Calculated properties

PBEsol predicts that CdB [#166] has an average DOS within approximately ±0.2 eV of the Fermi level of 0.280 states/eV per atom and an average vF of 9.179 10⁵ m/s.